Calculated properties

Formula  Symmetry  Case  Functional  Calculated energy gap [eV]
Ca2HgF6  Immm  -  TPSSh  4.38
AuNiO2  P6_3/mmc  at the lattice parameters of AuRhO2  HSE06  0.00
Hf3P4  R-3m  at the lattice parameters of Th3P4  HSE06  0.00
In2Al2PBi3  P3m1  -  rSCAN  0.00
ScW2B6  P6/mmm  -  HSE06  0.00
Ir3Au  R-3m  -  MVS  0.00
PbCd2ZnSe4  Pm  (001) biaxial strain, ε_∥ = +2.4%, ε_⊥ = 0  LDA  0.24
Ba2AlNbO6  Fm-3m  -  HSE06  4.60